First-principles data

| compound | space group | method | result |
|---|---|---|---|
| rhombohedral NaClF6 | R-3m | BEEF-vdW | formation energy per atom -1.12 eV per atom |
| orthorhombic RbAu2As | Cmcm | LDA | electron effective mass 0.19 m_0 |